rhombohedral Ba1 Bi1 Hf1 Sb1 (R3m, No. 160) was studied in PBE, where its energy of formation equals -0.62 eV/atom. Al2AsP (P-4m2) was studied in PW91, where its theoretical band gap equals 1.29 eV.